DFT results

Task: estimate the r²SCAN+U result for CaV3O(PO4)3 (No. 4).
Answer: saturation magnetisation μ_0M_s 0.29 T

Task: estimate the r²SCAN+U result for CrVO3 (No. 1).
Answer: saturation magnetisation μ_0M_s 0.23 T

Q: What does DFT-r2SCAN give for GdMg2Ni9 (No. 166)?
A: The saturation magnetisation μ_0M_s is 0.28 T and the spin polarisation P(E_F) is 51 %.

Task: estimate the DFT-r2SCAN result for Zr2CrNiIr2Al2 (No. 115).
Answer: saturation magnetisation μ_0M_s 0.19 T and spin polarisation P(E_F) 68 %